Within r2SCAN+rVV10, the TiN/Al₀.₆₇Sc₀.₃₃N/TiN stack in short circuit ((0001)-oriented wurtzite film, Ti-terminated (111) electrodes) (8 cation planes thick, ordered alloy with zigzag chains of the rarer cation, rock-salt TiN strained to fit the film, abrupt single-domain model, with 1 N removed and 1 O added for each outermost cation at its top interface, polarized away from the top interface, at the interface that the polarization points away from) (remark: not checked against measurements; the electrode is strained by up to 5.6%) is found to have a number of contacts per unit area between film Al and electrode Ti atoms of 21.7 per nm², a minimum distance between Al in the film and Ti in the electrode of 2.89 angstrom and an average Al–Ti contact length (Al in the film, Ti in the electrode) of 2.98 angstrom.